Task: estimate the GGA-PBEsol result for the O–vacancy complex (Oᵢ–Vac(Al)) in tetragonal Al₃V (I4/mmm, No. 139) (V_Al on the 2b site, D0₂₂ type) (remark: it's magnetic in only some functionals).
Answer: m_loc(O defect), sign relative to the total moment of the cell 0.00 μ_B